Simulation summary

B3PW91 predicts that Sn2TeSeO10 (C2) has an onset of the high-absorption region (α ≥ 10/μm) of 4.615 eV, a R at 589 nm of 8.556 %, a n(589 nm) of 1.827, an absorption index k at 589 nm of 0.000, a n(193 nm) of 1.868 and an absorption index k at 193 nm of 0.488. r2SCAN+D3(BJ) predicts that a neutral H interstitial in Ru2CuO6 (P42/mnm) (36-atom cell) has a N(E) within ~0.4 eV of E_F of 0.560 states/eV per atom.